DFT results

MACE-MPA-0 (machine-learned potential) predicts that tetragonal ordered SrHf$_{0.5}$Ti$_{0.5}$O$_{3}$ in I4/m, tetragonal (remark: without LO-TO splitting) has a top zone-centre optical mode of 795 cm-1. PET-OMat-S (machine-learned potential) gives monoclinic Cu$_{5}$Ni$_{2}$ in C2/m, monoclinic (remark: without LO-TO splitting) a top zone-centre optical mode of 266 cm-1. DFT (PBEsol) predicts that monoclinic ordered In$_{0.5}$Ga$_{0.5}$As$_{0.75}$Sb$_{0.25}$ in Cm, monoclinic (remark: without LO-TO splitting) has a top zone-centre optical mode of 256 cm-1. MACE-MPA-0 (machine-learned potential) gives tetragonal Ga$_{4}$Mo$_{2}$Sc in I4/mmm, tetragonal (remark: without LO-TO splitting) a top zone-centre optical mode of 262 cm-1. PET-OMat-S (machine-learned potential) predicts that trigonal ordered SnSi$_{1.5}$Ge$_{0.5}$C$_{2}$ in P3m1, trigonal (remark: without LO-TO splitting) has a top zone-centre optical mode of 792 cm-1. MACE-MPA-0 (machine-learned potential) predicts that MgCdZn4O6 in Cm (remark: without LO-TO splitting) has a top zone-centre optical mode of 511 cm-1. DFT (PBE) gives orthorhombic PdPtTi$_{2}$Si$_{2}$ in Pmn2$_{1}$, orthorhombic (remark: without LO-TO splitting) a top zone-centre optical mode of 415 cm-1. SevenNet-l3i5 (machine-learned potential) predicts that Mg2Pt3O8 in R-3m (remark: without LO-TO splitting) has a top zone-centre optical mode of 626 cm-1. PET-OMat-S (machine-learned potential) gives orthorhombic ordered NiSi$_{0.5}$Ge$_{0.5}$ in Pmc2$_{1}$, orthorhombic (remark: without LO-TO splitting) a top zone-centre optical mode of 363 cm-1. SevenNet-0 (machine-learned potential) gives trigonal CrMoC$_{2}$ in P$\bar{3}$m1, trigonal (remark: without LO-TO splitting) a top zone-centre optical mode of 658 cm-1. SevenNet-l3i5 (machine-learned potential) gives Zr2NiZnGe2 in Immm (remark: without LO-TO splitting) a top zone-centre optical mode of 269 cm-1. MACE-MPA-0 (machine-learned potential) gives orthorhombic ordered Hf$_{0.5}$Ti$_{0.5}$Si$_{2}$ in F222, orthorhombic (remark: without LO-TO splitting) a top zone-centre optical mode of 334 cm-1. PET-OMAD-S+D3(BJ) (machine-learned potential) predicts that monoclinic ordered HfS$_{1.5}$Se$_{0.5}$ in Cm, monoclinic (remark: without LO-TO splitting) has a top zone-centre optical mode of 321 cm-1. DFT (PBE) predicts that rhombohedral ordered GaP$_{0.4}$As$_{0.4}$Sb$_{0.2}$ in R3m, rhombohedral (remark: without LO-TO splitting) has a top zone-centre optical mode of 342 cm-1. DFT (PBE) predicts that Be2YNbSi2 in P-3m1 (remark: without LO-TO splitting) has a top zone-centre optical mode of 645 cm-1. SevenNet-0 (machine-learned potential) gives Ta2WSi6 in C222 (remark: without LO-TO splitting) a top zone-centre optical mode of 376 cm-1. PET-OMat-S (machine-learned potential) predicts that trigonal MoHfC in P3m1, trigonal (remark: without LO-TO splitting) has a top zone-centre optical mode of 615 cm-1. DFT (PBEsol) gives RuCoPtNi in P4mm (remark: without LO-TO splitting) a top zone-centre optical mode of 264 cm-1. DFT (PBEsol) gives rhombohedral ordered TiPtGe$_{0.5}$Si$_{0.5}$ in R3m, rhombohedral (remark: without LO-TO splitting) a top zone-centre optical mode of 325 cm-1. DFT (PBEsol) gives Ag2CuSn in Pm (remark: without LO-TO splitting) a top zone-centre optical mode of 179 cm-1. DFT (PBE) predicts that rhombohedral AlInNSb in R3m, rhombohedral (remark: without LO-TO splitting) has a top zone-centre optical mode of 646 cm-1. Measurements on YNbO4 (M fergusonite (monoclinic), C2/c) find a highest zone-centre phonon of 832 cm⁻¹ (Raman-active modes only, Raman spectroscopy). MACE-MPA-0+D3(BJ) (machine-learned potential) gives YNbO4 in P21 (remark: without LO-TO splitting) a top zone-centre optical mode of 736 cm-1. PET-OMat-S (machine-learned potential) predicts that HfCoSi in F-43m (remark: without LO-TO splitting) has a top zone-centre optical mode of 256 cm-1. PET-OMat-S+D3(BJ) (machine-learned potential) gives monoclinic SnHfS$_{2}$Se$_{2}$ in Pm, monoclinic (remark: without LO-TO splitting) a top zone-centre optical mode of 301 cm-1. EAM (force field) predicts that orthorhombic CuNi$_{2}$Co$_{2}$ in Immm, orthorhombic (remark: without LO-TO splitting) has a top zone-centre optical mode of 300 cm-1. EAM (force field) predicts that orthorhombic NiCoFe in Imm2, orthorhombic (remark: without LO-TO splitting) has a top zone-centre optical mode of 265 cm-1. PET-OMAD-S (machine-learned potential) gives NbW3Ti2C6 in C2/m (remark: without LO-TO splitting) a top zone-centre optical mode of 705 cm-1. DFT (PBE) gives GaAlSbBi in R3m (remark: without LO-TO splitting) a top zone-centre optical mode of 295 cm-1. EAM (force field) predicts that monoclinic Au$_{3}$Pd$_{2}$ in C2/m, monoclinic (remark: without LO-TO splitting) has a top zone-centre optical mode of 156 cm-1. MACE-MPA-0 (machine-learned potential) gives orthorhombic ZnBe$_{3}$O$_{4}$ in Amm2, orthorhombic (remark: without LO-TO splitting) a top zone-centre optical mode of 879 cm-1. DFT (PBE) predicts that SrGeMoO6 in P312 (remark: without LO-TO splitting) has a top zone-centre optical mode of 732 cm-1. DFT (PBEsol) gives Ru2GeSi in P21 (remark: without LO-TO splitting) a top zone-centre optical mode of 426 cm-1.